lanarkite (Pb2O(SO4))
functional: r2SCAN meta-GGA
compression modulus: 45 GPa

NiPdSi2 (Pmn2_1)
functional: r2SCAN meta-GGA
calculated E_gap: 0.00 eV

double perovskite Ba2MgWO6 (Fm-3m)
functional: r2SCAN meta-GGA
r2SCAN-calculated ε_inf: 4.23

Sc2Cu17 (R-3m)
functional: r2SCAN meta-GGA
compression modulus: 141 GPa